Simulation summary

With HSE, we obtain for a neutral Ti antisite on the Ir site (Ti_Ir) in hexagonal Ti₃Ir₂Ge₃ in P6̄2m (24 atoms per supercell) (remark: doubtful: the average over energy may be far from the value at the Fermi level itself, and can even change the other way) a near-Fermi-level density of states (DOS, window half-width ≈ 0.4 eV) of 0.426 states/eV per atom.
With GGA-PBEsol, we obtain for tetragonal RuCoAl₂ in P4mm a near-Fermi-level density of states (DOS, window half-width ≈ 0.4 eV) of 0.603 states/eV per atom.